Simulation summary

When orthorhombic GdFe(CN)$_{6}$·4H$_{2}$O (space group Cmcm, no. 63) is calculated with r2SCAN+rVV10, the highest phonon frequency is 3757 cm-1, the highest longitudinal phonon frequency at gamma is 3757 cm-1, the mean phonon frequency is 876 cm-1, the Debye temperature of the mean phonon frequency is 1681 K, the widest phonon gap is 1207 cm-1 and the zero point energy is 162.9 meV/atom.
We ran DFT (r2SCAN) on monoclinic MgTi$_{2}$O$_{2}$(PO$_{4}$)$_{2}$ (space group P2$_{1}$/c, no. 14) and found that its highest phonon frequency is 1219 cm-1, its highest longitudinal phonon frequency at gamma is 1219 cm-1, its mean phonon frequency is 491 cm-1, its Debye temperature of the mean phonon frequency is 942 K, its widest phonon gap is 131 cm-1 and its zero point energy is 91.4 meV/atom.
We ran DFT (r2SCAN) on rhombohedral Sr$_{2}$InRh$_{3}$O$_{8}$ (space group R3m, no. 160) and found that its highest phonon frequency is 622 cm-1, its highest longitudinal phonon frequency at gamma is 622 cm-1, its mean phonon frequency is 340 cm-1, its Debye temperature of the mean phonon frequency is 652 K, its widest phonon gap is 17 cm-1 and its zero point energy is 63.2 meV/atom.
When Sn2Te5 (space group C2/m) is calculated with r2SCAN+rVV10, the highest phonon frequency is 179 cm-1, the highest longitudinal phonon frequency at gamma is 175 cm-1, the mean phonon frequency is 89 cm-1, the Debye temperature of the mean phonon frequency is 172 K, the widest phonon gap is 7 cm-1 and the zero point energy is 16.6 meV/atom.
We ran DFT (r2SCAN) on pyrite-type SnO$_{2}$ (space group Pa$\bar{3}$, no. 205) and found that its highest phonon frequency is 693 cm-1, its highest longitudinal phonon frequency at gamma is 693 cm-1, its mean phonon frequency is 382 cm-1, its Debye temperature of the mean phonon frequency is 733 K, its widest phonon gap is 76 cm-1 and its zero point energy is 71.1 meV/atom. When SnO2 (P42/mnm) is measured, the Debye temperature is 570 K.
When Mg2FeSbO6 (space group R3) is calculated with r2SCAN+U, the highest phonon frequency is 734 cm-1, the highest longitudinal phonon frequency at gamma is 727 cm-1, the mean phonon frequency is 392 cm-1, the Debye temperature of the mean phonon frequency is 752 K, the widest phonon gap is 53 cm-1 and the zero point energy is 72.9 meV/atom.
When Ca2TaMoO6 (space group P21/c) is calculated with r2SCAN+U, the highest phonon frequency is 805 cm-1, the mean phonon frequency is 339 cm-1, the Debye temperature of the mean phonon frequency is 650 K, the widest phonon gap is 77 cm-1, the zero point energy is 63.1 meV/atom and the isochoric specific heat at 298 K is 0.433 J/(g K).
We ran DFT (r2SCAN) on rhombohedral Ba$_{7}$Ga(BO$_{3}$)$_{6}$ (space group R$\bar{3}$, no. 148) (remark: may be too low, without LO-TO splitting) and found that its highest phonon frequency is 1252 cm-1.
When Zr5CuBi3 (space group P63/mcm) is calculated with DFT (r2SCAN), the highest phonon frequency is 245 cm-1, the mean phonon frequency is 134 cm-1, the Debye temperature of the mean phonon frequency is 256 K, the widest phonon gap is 0 cm-1, the zero point energy is 24.9 meV/atom and the isochoric specific heat at 298 K is 0.188 J/(g K).
When rhombohedral InGeSe (space group R$\bar{3}$m, no. 166) is calculated with r2SCAN+rVV10, the highest phonon frequency is 279 cm-1, the mean phonon frequency is 150 cm-1, the Debye temperature of the mean phonon frequency is 288 K, the widest phonon gap is 14 cm-1, the zero point energy is 27.9 meV/atom and the isochoric specific heat at 298 K is 0.266 J/(g K).
We ran DFT (r2SCAN) on breyite (CaSiO$_{3}$) and found that its highest phonon frequency is 1104 cm-1, its highest longitudinal phonon frequency at gamma is 1103 cm-1, its mean phonon frequency is 457 cm-1, its Debye temperature of the mean phonon frequency is 877 K, its widest phonon gap is 96 cm-1 and its zero point energy is 85.0 meV/atom. As measured, CaSiO3 (P-1) has a Debye temperature of 594 K (wollastonite, from elastic constants).
We ran DFT (r2SCAN) on AgPtTeO6 (space group C2/c) (remark: may be too low, without LO-TO splitting) and found that its highest phonon frequency is 665 cm-1.
When Li8PtO6 (space group R-3) is calculated with DFT (r2SCAN), the highest phonon frequency is 770 cm-1, the highest longitudinal phonon frequency at gamma is 770 cm-1, the mean phonon frequency is 421 cm-1, the Debye temperature of the mean phonon frequency is 807 K, the widest phonon gap is 0 cm-1 and the zero point energy is 78.3 meV/atom.
When cubic Ca$_{3}$AsCl$_{3}$ (space group Pm$\bar{3}$m, no. 221) is calculated with r2SCAN+rVV10, the highest phonon frequency is 304 cm-1, the highest longitudinal phonon frequency at gamma is 304 cm-1, the mean phonon frequency is 156 cm-1, the Debye temperature of the mean phonon frequency is 299 K, the widest phonon gap is 18 cm-1 and the zero point energy is 29.0 meV/atom.
When ZnH2Se2O8 (space group P21/c) is calculated with DFT (r2SCAN), the highest phonon frequency is 3160 cm-1, the highest longitudinal phonon frequency at gamma is 3160 cm-1, the mean phonon frequency is 584 cm-1, the Debye temperature of the mean phonon frequency is 1121 K, the widest phonon gap is 1743 cm-1 and the zero point energy is 108.7 meV/atom.
We ran r2SCAN+rVV10 on kesterite Cu$_{2}$ZnGeTe$_{4}$ (remark: may be too low, without LO-TO splitting) and found that its highest phonon frequency is 223 cm-1.
When tetragonal SrBe$_{2}$N$_{2}$ (space group I4/mcm, no. 140) is calculated with DFT (r2SCAN), the highest phonon frequency is 1109 cm-1, the highest longitudinal phonon frequency at gamma is 1093 cm-1, the mean phonon frequency is 509 cm-1, the Debye temperature of the mean phonon frequency is 977 K, the widest phonon gap is 0 cm-1 and the zero point energy is 94.7 meV/atom.
When cubic TiMnIrSi (space group F$\bar{4}$3m, no. 216) is calculated with DFT (r2SCAN), the highest phonon frequency is 437 cm-1, the highest longitudinal phonon frequency at gamma is 404 cm-1, the mean phonon frequency is 251 cm-1, the Debye temperature of the mean phonon frequency is 482 K, the widest phonon gap is 65 cm-1 and the zero point energy is 46.7 meV/atom.
We ran DFT (r2SCAN) on hexagonal Zr$_{6}$AlTe$_{2}$ (space group P$\bar{6}$2m, no. 189) and found that its highest phonon frequency is 430 cm-1, its mean phonon frequency is 158 cm-1, its Debye temperature of the mean phonon frequency is 303 K, its widest phonon gap is 107 cm-1, its zero point energy is 29.4 meV/atom and its isochoric specific heat at 298 K is 0.255 J/(g K).
We ran DFT (r2SCAN) on orthorhombic CaC$_{2}$O$_{4}$ (space group Pmna, no. 53) and found that its highest phonon frequency is 1736 cm-1, its highest longitudinal phonon frequency at gamma is 1736 cm-1, its mean phonon frequency is 595 cm-1, its Debye temperature of the mean phonon frequency is 1142 K, its widest phonon gap is 433 cm-1 and its zero point energy is 110.7 meV/atom.
We ran DFT (r2SCAN) on beta-ZnC$_{2}$O$_{4}$ and found that its highest phonon frequency is 1761 cm-1, its highest longitudinal phonon frequency at gamma is 1761 cm-1, its mean phonon frequency is 609 cm-1, its Debye temperature of the mean phonon frequency is 1168 K, its widest phonon gap is 414 cm-1 and its zero point energy is 113.2 meV/atom.
When monoclinic PtSnSe$_{4}$ (space group C2/m, no. 12) is calculated with r2SCAN+rVV10, the highest phonon frequency is 235 cm-1, the highest longitudinal phonon frequency at gamma is 235 cm-1, the mean phonon frequency is 155 cm-1, the Debye temperature of the mean phonon frequency is 297 K, the widest phonon gap is 0 cm-1 and the zero point energy is 28.8 meV/atom.
When colquiriite-type LiCaNiF$_{6}$ is calculated with r2SCAN+U, the highest phonon frequency is 588 cm-1, the highest longitudinal phonon frequency at gamma is 585 cm-1, the mean phonon frequency is 288 cm-1, the Debye temperature of the mean phonon frequency is 552 K, the widest phonon gap is 9 cm-1 and the zero point energy is 53.5 meV/atom.
When Ba₃ZnIrO₆ (space group C2/c) is calculated with DFT (r2SCAN) (remark: may be too low, without LO-TO splitting), the highest phonon frequency is 622 cm-1.
We ran DFT (r2SCAN) on triclinic Y$_{6}$CrSi$_{2}$S$_{14}$ (space group P1, no. 1) and found that its highest phonon frequency is 577 cm-1, its highest longitudinal phonon frequency at gamma is 574 cm-1, its mean phonon frequency is 228 cm-1, its Debye temperature of the mean phonon frequency is 438 K, its widest phonon gap is 93 cm-1 and its zero point energy is 42.5 meV/atom.
We ran DFT (r2SCAN) on tetragonal Na$_{3}$PaF$_{8}$ (space group I4/mmm, no. 139) and found that its highest phonon frequency is 543 cm-1, its mean phonon frequency is 244 cm-1, its Debye temperature of the mean phonon frequency is 467 K, its widest phonon gap is 15 cm-1, its zero point energy is 45.3 meV/atom and its isochoric specific heat at 298 K is 0.580 J/(g K).
We ran DFT (r2SCAN) on monoclinic Sm$_{2}$SCl$_{4}$ (space group C2/c, no. 15) and found that its highest phonon frequency is 328 cm-1, its highest longitudinal phonon frequency at gamma is 328 cm-1, its mean phonon frequency is 160 cm-1, its Debye temperature of the mean phonon frequency is 308 K, its widest phonon gap is 9 cm-1 and its zero point energy is 29.8 meV/atom.
We ran r2SCAN+U on MnTeO3 (space group Pnma) and found that its highest phonon frequency is 726 cm-1, its highest longitudinal phonon frequency at gamma is 726 cm-1, its mean phonon frequency is 305 cm-1, its Debye temperature of the mean phonon frequency is 585 K, its widest phonon gap is 143 cm-1 and its zero point energy is 56.7 meV/atom.
We ran r2SCAN+rVV10 on tetragonal MgCd$_{2}$ZnSe$_{4}$ (space group I$\bar{4}$, no. 82) and found that its highest phonon frequency is 314 cm-1, its highest longitudinal phonon frequency at gamma is 314 cm-1, its mean phonon frequency is 149 cm-1, its Debye temperature of the mean phonon frequency is 286 K, its widest phonon gap is 60 cm-1 and its zero point energy is 27.7 meV/atom.
We ran DFT (r2SCAN) on BaGd2ZnO5 (space group Pnma) and found that its highest phonon frequency is 599 cm-1, its mean phonon frequency is 263 cm-1, its Debye temperature of the mean phonon frequency is 505 K, its widest phonon gap is 0 cm-1, its zero point energy is 49.0 meV/atom and its isochoric specific heat at 298 K is 0.321 J/(g K).
We ran r2SCAN+rVV10 on rhombohedral CaSn$_{2}$N$_{2}$ (space group R$\bar{3}$m, no. 166) and found that its highest phonon frequency is 574 cm-1, its highest longitudinal phonon frequency at gamma is 573 cm-1, its mean phonon frequency is 263 cm-1, its Debye temperature of the mean phonon frequency is 504 K, its widest phonon gap is 31 cm-1 and its zero point energy is 48.9 meV/atom.
We ran DFT (r2SCAN) on hexagonal LaTiGe$_{3}$ (space group P6$_{3}$/mmc, no. 194) and found that its highest phonon frequency is 292 cm-1, its mean phonon frequency is 165 cm-1, its Debye temperature of the mean phonon frequency is 317 K, its widest phonon gap is 6 cm-1, its zero point energy is 30.8 meV/atom and its isochoric specific heat at 298 K is 0.290 J/(g K).